First-principles data

compound & space group & functional & remark & total magnetic moment per atom [Bohr magnetons per atom] \\
\hline
Cr2P5O16 & P2/c & r²SCAN & the magnetic order is undecided & 0.22 \\
alpha-ZnP2O6 & C2/c & r2SCAN+rVV10 & - & 0.00 \\
orthorhombic SrW2O6 & Pnma & HSE06 & - & 0.11 \\
trigonal CaMg17Zn18Se18S18 & P3m1 & r2SCANh & - & 0.00 \\